Crystal; Symmetry; System; Functional; Remark; Maximum zone-center phonon frequency (no LO-TO splitting) [cm⁻¹]
Cd4SnTe5; Imm2; -; PBEsol; without LO-TO splitting; 153
Au2PdZn; #123; -; SOGGA; without LO-TO splitting; 196
Ta2CoRu5; #139; under 1.5 GPa pressure; r2SCAN; without LO-TO splitting; 256
SrSnO3; #63; -; HSE06; without LO-TO splitting; 689
HfSn2S6; R-3; at 1.5 GPa; HSE06+D3(BJ); without LO-TO splitting; 350
TaGe2; P6222; at 5 GPa; PBEsol; without LO-TO splitting; 262
ScPdCuGe2; I-4m2; -2.4% biaxial strain in the (001) plane; PBEsol; without LO-TO splitting; 309
CdLuAsS; R3m; on the lattice of CdInAsS; PET-MAD-S 1.6 (machine-learned potential); without LO-TO splitting; 306